Calculated properties

crystal & space group & system & theory & remark & result \\
\hline
PNO2H6 & C2/m & - & LDA & - & density of states within about 0.2 eV of the Fermi level 0.528 states/eV per atom \\
InBa$_2$P$_2$ & Cmc2$_1$ & - & rMS-RPBEl & doubtful & density of states within about 0.2 eV of the Fermi level 0.279 states/eV per atom \\
AlRhMo$_2$ & P4/mmm & - & r²SCAN & - & density of states within about 0.2 eV of the Fermi level 0.561 states/eV per atom; mean Fermi velocity 2.945 10⁵ m/s; shear modulus (Hill average) 100.1 GPa; Young's modulus (Hill average) 262.2 GPa; elastic constant C11 462.4 GPa; elastic constant C12 66.82 GPa \\
GaInCo$_4$Y$_4$ & C2 & nonmagnetic calculation & r²SCAN & - & density of states within about 0.2 eV of the Fermi level 0.856 states/eV per atom; energy relative to the ferromagnetic start 74.95 meV per Co atom \\
Pd3InSn2 & P-6m2 & at 3 GPa & HSE06 & - & density of states within about 0.2 eV of the Fermi level 0.295 states/eV per atom \\
Ti2Ta2Cr2C3 & C2/m & on the lattice of Ti2Ta2Nb2C3 & r2SCAN-L & - & density of states within about 0.2 eV of the Fermi level 0.544 states/eV per atom \\
NiZr$_2$SbP & P6$_3$/mmc & under biaxial strain of +2.4% in the (0001) plane & GGA-PBEsol & - & density of states within about 0.2 eV of the Fermi level 0.452 states/eV per atom; energy relative to the unstrained cell 9.711 meV/atom; mean in-plane stress, positive in tension 3.898 GPa \\
VO & P4/nmm & - & GGA-PBEsol & - & density of states within about 0.2 eV of the Fermi level 0.763 states/eV per atom; mean Fermi velocity 3.379 10⁵ m/s \\